Computed values

| Compound | Space group | Case | Method | Remark | Result |
|---|---|---|---|---|---|
| RuAl (ruthenium monoaluminide) | Pm-3m, #221 | vacancy-mediated Nb diffusion, starting from Nb on Ru's site and a vacancy of Ru, whose lowest pair has Nb moved to Al's site, rich limits set by the pure elements or spontaneous vacancies, ignoring other compounds | r2SCAN | this method missed its lab check; an upper bound; diffusion in real samples may be far faster | activation energy of diffusion with equilibrium vacancies (Ru-rich) 3.87 eV; activation energy of diffusion with equilibrium vacancies (Al-rich) 2.45 eV |
| CCH2CC(O)O adsorbed on the Ir (100) facet | - | - | rev-vdW-DF2 | - | net Bader charge on the adsorbate -0.92 e; work function change on adsorption (one adsorbate per 1.19 nm²) 0.10 eV; highest harmonic wavenumber of the adsorbate 2964 cm-1 |
| Si3N4(0001) (β phase, OH: 6.0 nm⁻², NH: 6.0 nm⁻²) | - | surface O atom (bonded to Si, and to Zr of the adsorbate; accepting an H bond from N; 0.1 Å above the adsorbate-free surface's top heavy atom) beside reacted Zr(NEtMe)4 (turned into C12H33N4Zr (with H from the slab, on O)), coverage 0.67 per nm² | r2SCAN ΔSCF on r2SCAN+rVV10 geometries | its lab check passed, but had no case like this; the surface is metastable, as it has a lower form; other products may be lower | core-level O 1s binding energy (from the vacuum level of the adsorbate-free surface, calibrated to one measured line) 535.55 eV |
| Al3InP4 | P-43m, #215 | Co(i), an ordered alloy | G0W0 from r2SCAN + r2SCAN relaxation energies | a lower state may be missing; less sure for a partly filled d or f shell; the host's gap may be too narrow; not converged with the cell's size; not checked against measurements | transition level above valence band (0/-1) 2.27 eV |
| conversion of adsorbed Mo(acac)3 into adsorbed Mo(CH3C(O)CC(CH3)O)(acac)2 plus adsorbed H on Mo(110) covered beforehand with 14.3 Zn per nm² | - | 1.75 nm² cell, acac: acetylacetonate | RPBE//rev-vdW-DF2 | the reactant is unbound in this method, so this means little | activation barrier from the adsorbed reactant 3.12 eV |
| GaN (gallium mononitride) | P6_3mc, #186 | PKA on the Ga sublattice, wurtzite structure, bonded to 4 N, 192-atom cell at 0 K, kicked along [-0.73 1 -0.27 -0.28], 43° from pointing at a bonded neighbour, on a line that passes 1.0 Å from the N atom 3.6 Å ahead, one trajectory after a recoil of 61.6 eV | r2SCAN molecular dynamics | - | time of the highest potential energy 128.7 fs; distance of the struck atom from its site (at the highest potential energy) 4.23 Å; closest Ga-Ga approach in the cell 1.65 Å; closest Ga-N approach in the cell 1.35 Å; closest N-N approach in the cell 1.23 Å |
| alpha-aluminum(III) oxide | - | (O(i)–Hf(Al)) defect complex, charge +2, spin 1/2, about C1 symmetry, nucleus: Hf with 7 O at 1.98 to 2.45 Å, part of the defect, 2.45 Å from the atom with the most spin | DD-PBE0 on HSE06 geometries | - | net spin on the atom (in its Voronoi cell) -0.003 electrons |
| B-diniobium pentoxide | - | Ni(Nb) | r2SCAN with HSE06 band edges | less sure for a partly filled d or f shell; the host's gap is unsure; this method missed its lab check | transition level above valence band (+3/+2) 0.82 eV; transition level below conduction band (+3/+2) 3.24 eV |
| 4H-carborundum | - | O(C), 4H polytype, charge +1, Cs symmetry | PBEsol at r2SCAN's lattice | - | mean distance from O to 3 Si neighbours (for the defect's O) 1.893 Å |
| aqueous conversion of [Fe(NO3)2(H2O)3] (pentagonal bipyramidal, quintet, ligand bound by 4 O) to [Fe(NO3)2(H2O)4] (octahedral, quintet, ligand bound by 2 O) | - | balanced by liquid water; ligand, in any protonation state: nitrate | ωB97M-V/SMD//B3LYP-D4 with 12 explicit outer waters and a learned potential's vibrations | not checked against measurements; unsure by about 10 kJ/mol | standard Gibbs energy change at 25 °C 7.0 kJ/mol |
| Cu (copper) | Fm-3m, #225 | ordered alloy formed by replacing 1 out of every 16 Cu atoms with Cd, neutral Cu15Cd cell of symmetry Im-3m, in tension along [110], other stresses relaxed | RPBE | not checked against measurements; earlier instabilities weren't tested | ideal tensile strength (first peak of the true stress) 3.63 GPa; engineering tensile strain at the peak stress 7.5 %; change in the ideal tensile strength from the pure host's -18.2 % |
| a-InGaO (In:Ga = 3:1) | - | In atom (bonded to 6 O at 2.13 to 2.33 Å) (the higher in coupling of 2 such), defect-free, quenched sample 6 | HSE06 on r2SCAN geometries | such values missed their lab check, which had only other elements; a learned potential made the glass | quadrupole coupling C_Q of ¹¹⁵In -108 MHz |
| Os | P63/mmc | dissolved Ir | optB86b-vdW on r2SCAN geometries | the same calculation in r2SCAN missed its lab check on differences between solutes | equilibrium activation energy of diffusion by vacancies, from its most stable site 6.24 eV |
| wurtzite ZnO | P63mc | Ag on Zn's site next to Ga on Zn's site, charge +1, spin 1/2, about C1 symmetry, nucleus: O with 3 Zn at 1.94 to 1.99 Å and 1 Ag at 2.08 Å, 2.08 Å from the atom with the most spin | r2SCAN on HSE06 geometries | in a test radical the isotropic part was over 25% off the all-electron value | isotropic ¹⁷O hyperfine coupling a -23.8 MHz; axial ¹⁷O hyperfine coupling b (A∥ = a + 2b) -22.7 MHz |
| silicon-rich hydrogenated amorphous silicon nitride (SiN:H) with 13% H (modelled as Si52N56H16) | - | reaction Si-H + H2 → Si-H + H2 of one molecule with one Si-H bond, mean over 3 typical bonds | PBE0-D3(BJ) on r2SCAN+rVV10 geometries | barely checked against measurements; the glass is a bond-switching model; probably about 0.2 eV too low, to judge by coupled cluster on molecules | transition-state energy (relative to the free gas and the empty glass) 2.47 eV; activation barrier (from the molecule's lowest state beside the bond) 2.44 eV |
| IrO2 (iridium(IV) oxide) | P4_2/mnm, #136 | P at a vacancy trap on the O sublattice, P next to 3 Ir and 1 O | r2SCAN | - | shortest P-Ir distance 2.07 Å; shortest P-O distance 2.52 Å; distance of P from the nearest ideal O site (a vacated one) 0.07 Å |
| fluorine-passivated Ge(100)-2×1 surface with one fluorine atom on each dimer atom | - | etch step (*Ge)2GeF2 + H(g) → (*Ge)GeHF2 + *Ge• (H• breaking the Ge-Ge back bond; once the site has reacted with 1 F2), 1.28 nm² cell | r2SCAN+rVV10 | - | change in the cell's outward dipole (with the products adsorbed, from the surface before the step) 0.29 e Å |
| Dy2O3 | Ia-3 | Au on Dy's site, on the 24d site with 6 O neighbours at a mean 2.28 Å | r2SCAN | - | distance from the Au atom to its nearest neighbour, O (charge +1) 2.03 Å; displacement of the Au atom from the lattice site (charge +1) 0.11 Å; distance from the Au atom to its nearest neighbour, O (charge -2) 2.03 Å; displacement of the Au atom from the lattice site (charge -2) 1.19 Å; distance from the Au atom to its nearest neighbour, O (charge -4) 2.48 Å; displacement of the Au atom from the lattice site (charge -4) 1.29 Å |
| rutile cell of 16 TiO2 formula units in which 2 In and 1 W occupy Ti sites | - | lowest arrangement found, stress-free, space group P1, the ideal rutile cell's axes a ≤ b | PBEsol | not checked against measurements; the rutile cell can't hold a distortion that may lower it; undoped rutile TiO2 comes out much too soft; includes local shifts around the defects | mean polar displacement of Ti along a 0.033 Å; mean polar displacement of Ti along b 0.035 Å; mean polar displacement of Ti along c 0.026 Å |
| reaction of Al(CH3)Cl2 with HCl to form AlCl3 and CH4 in the gas phase | - | - | r2SCAN-D4//ωB97X-D3(BJ) | - | reaction enthalpy at 298 K -143.1 kJ/mol |
| monoclinic zirconium(IV) oxide | P2_1/c, #14 | (F(O)–F(O)) defect complex, charge +1, spin 1/2, on the O site with 3 Zr at a mean 2.09 Å and the O site with 3 Zr at a mean 2.09 Å, about C1 symmetry, nucleus: F with 3 Zr at 2.15 to 2.29 Å, part of the defect, 2.21 Å from the atom with the most spin | PBEsol on HSE06 geometries | in a test radical the isotropic part was over 25% off the all-electron value | isotropic ¹⁹F hyperfine coupling a -1.65 MHz; axial ¹⁹F hyperfine coupling b (A∥ = a + 2b) 17.6 MHz |
| θ-tantalum(III) nitride | - | diffusion of the Pd(Ta)-V(Ta) complex, path: the lowest for long-range travel within one plane | RPBE | not checked against measurements | migration barrier 2.57 eV |
| tetragonal perovskite barium metatitanate | - | Ca(Ba) | DD-RSH-CAM | the perfect host is probably unstable at 0 K; the carriers may be the host's own; a charge may not be stable | highest stable charge 2 e |
| surface reaction MoF5* + Si* → MoF4* + SiF* on tetragonal MoSi2(110) with a mixed Mo/Si surface termination | - | - | optB88-vdW//rev-vdW-DF2 | this method puts whole depositions too far uphill | reaction energy (each species adsorbed separately) -0.72 eV |
| InSb (F-43m) with Ga replacing 3.12% of the In atoms (4.5×10²⁰ cm⁻³) | - | periodic array of neutral dopants, at the undoped r2SCAN+rVV10 lattice, no spin-orbit coupling | r2SCAN | not checked against measurements | number of free carriers per dopant in the host's bands 0.00 |
| a-InGaO (In:Ga = 2:1) | - | Ga atom (bonded to 5 O; to 4 O without the defect; 3.05 Å from the defect) at an O vacancy (charge 0; the missing O was bonded to 2 In and 1 Ga; nearest metals Ga at 1.7 Å, In at 1.9 Å, In at 2.4 Å, In at 3.0 Å and Ga at 3.1 Å) | HSE06 on r2SCAN geometries | such values missed their lab check; a learned potential made the glass | quadrupole coupling C_Q of ⁷¹Ga -18.7 MHz |
| Co/Si-terminated CoSi2(110) with adsorbed cyclo-C(CH2CH3)CH2CH2CH2CH2 | - | - | rev-vdW-DF2 | - | shortest bond from adsorbate C to surface Si 2.00 Å; longest C-C bond length within the adsorbate 1.56 Å |
| SiO2 on the polar faces of 4H-SiC | - | Si atom (bonded to 3 C at 1.83 to 1.88 Å and 1 N at 1.90 Å; bonded to the added N; 1.0 Å into the 4H-SiC from the interface at the Si face (0001) of 4H-SiC) at a C dangling bond (backed by three Si, a C adatom over a second-layer C) with N in place of the C (charge +2; 0.1 Å into the 4H-SiC from the interface at the Si face (0001) of 4H-SiC) in a stack | HSE06 ΔSCF | atoms' shifts narrowly missed their lab check; one small model of the interface; the frozen core made Si's shifts 12% too large in test molecules | core-level Si 2p binding-energy shift (relative to the same atom without the defect) 2.27 eV |
| isolated slab with 6 metal-atom layers built from bulk ferroelectric Pca21 ZrO2 in the (100) orientation | - | polar axis c, 1×2 cell, bare, doped with 1 Sn for Zr per 51 Å² cell, dopants in the outermost cation layer | r2SCAN+rVV10 | this method missed its lab check; the doped film is only metastable; the doped film is only metastable with the dopants in the middle | segregation energy from the film's middle (negative if favorable) -0.297 eV per Sn |
| iodine transfer from cyclo[CH(SiI)CHCHCHCH]* to the mixed Si–Ti-terminated C54-TiSi2(131) surface (axes a < b < c), giving cyclo[CH(Si)CHCHCHCH]* + I* | - | - | optB88-vdW//rev-vdW-DF2 | not checked against measurements | reaction energy (each species adsorbed separately) -0.88 eV |
| metal–insulator–metal stack of o-Hf0.5Zr0.5O2 and two W(001) contacts, enriched in oxygen by 6.0 atoms per nm² | - | Hf atom (bonded to 6 O at 2.02 to 2.71 Å and 1 N at 2.14 Å; bonded to the added N; 3.0 Å into the orthorhombic Hf0.5Zr0.5O2 from the electrode's outer plane that the polarization points away from) at N on O's site (1.3 Å outside the electrode's outer plane that the polarization points away from) in a stack | PBEsol ΔSCF on r2SCAN geometries | atoms' shifts narrowly missed their lab check; one small model of the interface; the stack has a lower, rebuilt form; the frozen core made Hf's shifts 21% too large in test molecules | core-level Hf 4f binding-energy shift (relative to the same atom without the defect) -0.33 eV; initial-state part of the Hf 4f shift (relative to the same atom without the defect) -0.17 eV; final-state (screening) part of the Hf 4f shift (relative to the same atom without the defect) -0.16 eV |
| clean Ru(0001) | - | one impact of a neutral 25 eV O atom, incident along the normal, aimed at a point 0.1 Å from the highest Ru atom, on a line that passes 0.10 Å from Ru at the top and 1.48 Å from Ru 2.0 Å below the top, slab at 0 K, at the moment of the greatest force on the projectile | r2SCAN | not checked against measurements; the pseudopotentials make the closest collision's repulsion too high; one trajectory, not a mean | potential energy (relative to the slab at rest and the projectile far away) 21.88 eV |